Q: What does LDA give for monoclinic ordered Ga0.5Al0.5 [C2/m, No. 12]?
A: The density of states within about 0.2 eV of the Fermi energy is 0.388 states/eV per atom and the mean Fermi speed is 12.74 10⁵ m/s.

Task: estimate the PBE0@PBE result for a tetragonal Li3Cl2I(110) slab [I4/mmm, No. 139] (5.5 Å film).
Answer: ionization potential (IP) 7.86 eV

Task: estimate the LDA result for 3R-MoSSe.
Answer: computed smallest direct gap 1.734 eV

Q: What does optB88-vdW give for a neutral Ge vacancy (site 1 of 3) in SnSi3CGe3 [R3m] (32-atom cell, from the pure elements) (remark: doubtful: it includes the strain energy of another functional's geometry)?
A: The formation energy is 2.54 eV.

Q: What does PBEsol give for a Pb_Al center in tetragonal MnAl2O4 [I4_1/amd, No. 141] (1 in 8) (remark: doubtful)?
A: The cell spin magnetic moment is 0.107 Bohr magnetons and the largest atomic spin magnetic moment is 4.753 Bohr magnetons.

Task: estimate the PBE result for a hexagonal Na2LiSn(10-10) slab [P6_3/mmc, No. 194] (4.3 Å film).
Answer: surface energy σ 0.44 J m⁻²

Task: estimate the PBEsol result for rhombohedral ordered Cd0.2Hg0.8S [R3m, No. 160].
Answer: computed VBM–CBM gap 0.00 eV

Task: estimate the PBEsol result for a neutral Si vacancy in SnSi4C5 [I-4] (30-atom cell).
Answer: cell spin magnetic moment 2 Bohr magnetons

Q: What does LDA give for Fe2P-type Pt2Ge (remark: doubtful: it includes the strain energy of another functional's geometry)?
A: The enthalpy of formation is -0.34 eV atom⁻¹.

Q: What does PBEsol give for a cubic Co3Au(111) slab [Pm-3m, No. 221] (4.2 Å film) (remark: doubtful)?
A: The density of states within about 0.2 eV of the Fermi energy is 0.673 states/eV per atom and the DOS spin polarization near EF is -42.19 %.

Task: estimate the r2SCAN result for CuAu-ordered Al0.5Ga0.5As.
Answer: V/N 22.9 Å³/atom

Task: estimate the PBEsol result for rhombohedral Sr2N [R-3m, No. 166].
Answer: enthalpy of formation -0.63 eV atom⁻¹

Q: What does rev-vdW-DF2 give for PbSiCSn [Pmm2]?
A: The V/N is 22.7 Å³/atom.

Task: estimate the PBE result for Sn substituting for Si in Si [Ia-3] (1 in 32).
Answer: unit-cell parameter a 6.698 Å, ⟨dNN⟩ (dopant site, 4-fold coordination) 2.605 Å and relative variation of the volume per atom 1.899 %

Task: estimate the PW91 result for the (0001) surface of 4H-Ag [P63/mmc] (11.7 Å film).
Answer: vacuum work function 4.36 eV
Experiment gives Ag (phase not stated) a work function of 4.26 eV (relatively uncertain value, photoemission).

Task: estimate the r2SCAN result for a neutral V_C center (next to 4 Mo and 2 Nb) in orthorhombic NbMoC2 [Pmm2, No. 25] (32-atom cell, from the pure elements).
Answer: formation energy 1.10 eV

Q: What does PBEsol give for Cs6OBr3Cl [R-3c] (remark: doubtful)?
A: The orientationally averaged effective hole mass (harmonic average) is 7.105 m0.

Task: estimate the PET-MAD-S 1.6+D3(BJ) (machine-learned potential) result for monoclinic Hf2TiSi3C6 [Cm, No. 8].
Answer: Voigt–Reuss–Hill shear modulus 73.36 GPa, Hill-averaged Young's modulus 195.2 GPa, highest phonon frequency at q = 0 for the cell used in the calculation 812.1 1/cm, excess enthalpy over a mechanical mixture of R3m HfSiC2 and R3m TiSiC2 -7.752 meV/atom, Hill-averaged Poisson ratio 0.330 and isotropic aggregate VP 6.818 km/s

Task: estimate the PBEsol result for a neutral Ga_Al center in orthorhombic GaAlPN [Pmm2, No. 25] (32-atom cell) (remark: doubtful).
Answer: density of states within about 0.4 eV of the Fermi energy 0.056 states/eV per atom

Task: estimate the r²SCAN+rVV10 result for hexagonal ordered W0.5Mo0.5N [P-6m2, No. 187].
Answer: density of states within about 0.2 eV of the Fermi energy 0.504 states/eV per atom and mean Fermi speed 6.524 10⁵ m/s

Q: What does rVV10 give for a sheet of triclinic ordered Sn0.5Ge0.5Bi2Te4 [P-1, No. 2] (2 layers)?
A: The electron affinity is 4.56 eV.

Q: What does MACE-MPA-0 (machine-learned potential) give for cubic ordered Pb4C3Sn0.5Ge0.5 [F-43m, No. 216]?
A: The bulk modulus K is 63 GPa.

Task: estimate the PBEsol result for the (11-20) surface of IrCu [P-6m2] (6.6 Å film).
Answer: density of states within about 0.2 eV of the Fermi energy 1.236 states/eV per atom

Q: What does PBE give for rhombohedral ordered Hg0.5Zn0.5Se0.5Te0.25S0.25 [R3m, No. 160]?
A: The bulk modulus K is 46 GPa.

Task: estimate the PBEsol result for a hexagonal Ni2AsBi(11-20) slab [P-6m2, No. 187] (3.8 Å film).
Answer: surface energy σ 0.63 J m⁻²

Task: estimate the PBEsol result for trigonal Sc3CuRu2 [P-3m1, No. 164].
Answer: density of states within about 0.4 eV of the Fermi energy 0.518 states/eV per atom

Task: estimate the r2SCAN result for a neutral Nb vacancy in Li2TaNbO6 [R3] (40-atom cell).
Answer: cell spin magnetic moment 5 Bohr magnetons and largest atomic spin magnetic moment 0.960 Bohr magnetons

Q: What does RPBE give for a Ge_Al center in tetragonal Co2FeAl [P4/mmm, No. 123] (12.5% Ge)?
A: The density of states within about 0.4 eV of the Fermi energy is 0.409 states/eV per atom, the DOS spin polarization near EF is -2.76 %, the cell spin magnetic moment is 41.31 Bohr magnetons and the largest atomic spin magnetic moment is 2.886 Bohr magnetons.

Task: estimate the optB88-vdW result for a neutral Li interstitial in Sc3In4GaBAl3N12 [P3] (24-atom cell, from the pure elements) (remark: doubtful: it includes the strain energy of another functional's geometry).
Answer: formation energy 1.12 eV

Task: estimate the PBE result for a neutral V_Hf center (site 1 of 2) in orthorhombic ordered Hf0.75Zr0.25O2 [Pmm2, No. 25] (24-atom cell).
Answer: computed maximum bandgap in the neighbourhood of the Fermi energy 3.585 eV and computed gap between the highest occupied and lowest unoccupied levels 0.000 eV

Task: estimate the GFN1-xTB (tight binding) result for orthorhombic WZr3Se8 [Pmm2, No. 25] (remark: doubtful: it relaxed to a cell whose proportions differ from the given one's by over 8%).
Answer: density of states within about 0.4 eV of the Fermi energy 0.610 states/eV per atom and highest phonon frequency at q = 0 for the cell used in the calculation 253.3 1/cm

Task: estimate the PBE0@PBE result for the (100) surface of In2Ga3As5 [C2] (18.5 Å film).
Answer: computed smallest direct gap 2.012 eV
When Ga0.6In0.4As (alloy, F-43m) is measured, the band gap is 0.9 eV (polycrystal, direct, n-type, extrapolated to 0 K, optical absorption).